DFT results

At the transition-state theory on rev-vdW-DF2//r2SCAN+rVV10 level, the reaction Ru(tmm)(CO)3 → Ru(tmm)(CO)2* + CO (Ru(tmm)(CO)3 = tricarbonyl(trimethylenemethane)ruthenium) at a full inhibitor layer of butanethiol (bound by BuSH + F* → C4H9S* + HF; 4.2 per nm²) on non-crystalline HfO2 with an areal fluorine density of 6.7 atoms nm⁻² (1.19 nm² slab cell, gas phase at 10 Pa) (remark: not checked against measurements; a higher saddle may lie on the way; a surface atom is drawn up, over an unknown barrier; an unconfirmed saddle; one patch of a glass that a learned potential made; the slab has a lower form; with estimated vibrations) shows a log10 of the forward rate constant from the adsorbed state (s⁻¹) at 250 °C of -16.8.